DFT results

tetragonal In4Ga2N3As3 in P-4m2 | r2SCAN meta-GGA | elastic constant C33: 125.4 GPa | elastic constant C44: 41.12 GPa | Poisson's ratio (Hill average): 0.336 | Vickers hardness (empirical estimate): 5.137 GPa | longitudinal speed of sound in a polycrystal: 4.754 km/s | transverse speed of sound in a polycrystal: 2.364 km/s